Q: What does SG4 give for FrK2F3 (space group P-3m1) (+1.2% uniaxial strain along [0001]) (remark: without LO-TO splitting)?
A: The top optical phonon is 262 cm-1.

Task: estimate the BLYP result for GaB3As3Bi (space group P3m1) (remark: without LO-TO splitting).
Answer: top optical phonon 595 cm-1

Q: What does GGA-PBEsol give for SrMoF6 (space group I4/m) (-1% uniaxial strain along [110]) (remark: without LO-TO splitting)?
A: The top optical phonon is 636 cm-1.

Task: estimate the HSE result for Ta3VRh4 (space group I4/mmm) (remark: without LO-TO splitting).
Answer: top optical phonon 236 cm-1

Q: What does GGA-PBEsol give for Sc3ZrSb2 (space group P-4m2) (remark: without LO-TO splitting)?
A: The top optical phonon is 271 cm-1.

Q: What does MACE-MPA-0 (machine-learned potential) give for Zn3In (space group I4/mmm) (on the lattice of Pd3In) (remark: without LO-TO splitting)?
A: The top optical phonon is 178 cm-1.

Q: What does GGA-PBEsol give for ordered TaW0.5Mo0.5 (space group P4mm) (remark: without LO-TO splitting)?
A: The top optical phonon is 249 cm-1.

Task: estimate the GGA-PBEsol result for Al2W5 (space group R-3m) (remark: without LO-TO splitting).
Answer: top optical phonon 323 cm-1